Calculated properties

Crystal	Case	Theory	Remark	ΔE_sol (free gas → lowest-energy site, negative if exothermic, median over 5 cells) [eV]
a-SiOCN (11 at.% H, Si40O40N18C10H14 supercell)	one Ar atom	PBE0-D3(BJ) on r2SCAN+rVV10 geometries	not checked against measurements; the glass is a bond-switching model	-0.27
a-C:H with a hydrogen content of 36 at.% (simulation cell C96H54)	one Xe atom	r2SCAN on r2SCAN+rVV10 geometries	not checked against measurements; the glass is a bond-switching model	0.21
reduced-density amorphous SiO2	one Cl2 molecule	PBE0-D3(BJ) on r2SCAN+rVV10 geometries	not checked against measurements; the glass is a bond-switching model	-0.50
non-crystalline ZrO2	one H2O molecule	r2SCAN on r2SCAN+rVV10 geometries	not checked against measurements; a learned potential made the glass; for the intact gas, which may also react with the glass	-0.61
fluorinated silicate glass (SiOF) containing 7 at.% F (Si36F8O68 cell)	one N2 molecule	PBE0-D3(BJ) on r2SCAN+rVV10 geometries	not checked against measurements; the glass is a bond-switching model	-0.26
non-crystalline HfO2	one Kr atom	PBE0-D3(BJ) on r2SCAN+rVV10 geometries	not checked against measurements; a learned potential made the glass	2.13
Si36N22C28H54 model of a-SiCN:H at 39 at% H	one CO molecule	r2SCAN on r2SCAN+rVV10 geometries	not checked against measurements; the glass is a bond-switching model; for the intact gas, which may also react with the glass	-0.08
a-BN with sp² hybridization	one N2 molecule	PBE0-D3(BJ) on r2SCAN+rVV10 geometries	not checked against measurements; the glass is a bond-switching model; for the intact gas, which may also react with the glass	-0.24
hydrogenated amorphous Si network (H12Si108) in which 10% of the atoms are H	one Ne atom	rev-vdW-DF2 on r2SCAN+rVV10 geometries	not checked against measurements; a learned potential made the glass	0.02
organosilicate glass (SiCOH) with one methyl group to three Si (modelled as Si30C10O55H30)	one Ne atom	r2SCAN on r2SCAN+rVV10 geometries	not checked against measurements; the glass is a bond-switching model	-0.06
low-k organosilicate glass (SiCOH) with a 1:1 CH3:Si ratio (Si22C22O33H66 supercell)	one triplet O2 molecule	r2SCAN on r2SCAN+rVV10 geometries	not checked against measurements; the glass is a bond-switching model; the search can miss sites where the gas takes an electron or reacts	-0.06
porous OSG (SiCOH) network of composition Si27C18O45H54 with three Si atoms for every two methyl groups	one H2O molecule	rev-vdW-DF2 on r2SCAN+rVV10 geometries	not checked against measurements; the glass is a bond-switching model	-0.45